When AlF3 [Pmmn, orthorhombic] is calculated with r²SCAN (remark: with most of the surface rearranged), the area-averaged γ of the equilibrium crystal shape (ECS) is 0.73 J/m², the area fraction of the dominant facet family in the Wulff shape is 29 %, the equilibrium morphology flatness is 1.25, the degree of elongation of the equilibrium particle shape is 1.54, the sphericity Ψ of the equilibrium particle shape is 0.88 and the formation energy of a 5 nm nanoparticle is -3.756 eV atom⁻¹.
We ran r2SCAN+rVV10 on RbSiF5 [P-3m1, trigonal] and found that its B0 is 13 GPa.
When wurtzite-stannite Cu2MgSiSe4 is calculated with r²SCAN, the B0 is 65 GPa.
We ran r²SCAN on TlSc23Se24S24 [P1, triclinic] and found that its net magnetic moment μ is 0.00 Bohr magnetons per atom.
We ran r²SCAN on MnNi2Ag3 [Fd-3m, cubic] and found that its shear elastic modulus is 48 GPa and its Young's modulus E is 127 GPa.
When AgInZrF8 [P-1, triclinic] is calculated with HSE06, the V/N is 13.2 A^3/atom.
When PdPtIn2 [Cmcm] is calculated with r²SCAN, the shear elastic modulus is 34 GPa and the Young's modulus E is 93 GPa.
We ran the study of adsorption in the RPA (on RPBE's orbitals and r2SCAN's structures) on ScAsTe(100) surface [P2_13, cubic] (sites: 1) and found that its E_ads(H) from the RPA is 0.60 eV, its CO adsorption energy (RPA) is -0.52 eV and its RPA adsorption energy of H relative to that of CO is 1.12 eV.
We ran an optimally tuned hybrid (PBE-based, with a spin-orbit correction) on AlAsSe3 [C2/m, monoclinic] and found that its min. direct gap minus Eg (optimally tuned hybrid DFT) is 0.30 eV.
We ran r²SCAN on Ni3Zn2Si [P4/mmm, tetragonal] and found that its heat of formation is -0.34 eV atom⁻¹.
We ran r²SCAN on FeAlN [P4/mmm, tetragonal] and found that its heat of formation is -0.74 eV atom⁻¹.
We ran r²SCAN on WIr [Pmma, orthorhombic] and found that its shear elastic modulus is 177 GPa and its Young's modulus E is 454 GPa.
We ran r²SCAN on Ni2In2Ge(01-12) surface [P-3m1, trigonal] (spin-unpolarized) and found that its specific surface energy is 0.71 J/m².
We ran r²SCAN on Na2BeSiSe4 [C2, monoclinic] and found that its V/N is 23.3 A^3/atom.
We ran r2SCAN+rVV10 on Mg2InO2(BO3) ludwigite and found that its heat of formation is -2.66 eV atom⁻¹.
When Ga2Al2Ge9SiO26 [P-1, triclinic] is calculated with G0W0 from r2SCAN, the computed direct–fundamental quasiparticle gap difference (G₀W₀, electron–hole interaction neglected) is 0.02 eV.